| compound | space group | system | theory | density of states within about 0.4 eV of the Fermi energy [states/eV per atom] |
|---|---|---|---|---|
| LaMo6Se8 | R-3 | P substituting for Se (4-fold site), 1 in 16 | r2SCAN+SOC | 0.349 |
| Sc3Sb2S | P-3m1 | - | r2SCAN+rVV10 | 0.343 |
| La2Ni3Ga2 | #11 | - | r2SCAN meta-GGA | 0.654 |
| anti-Th3P4-type Y4Sb3 | - | substitutional In impurity at the Sb site, 1 out of 12 | DFT (PBEsol) | 0.845 |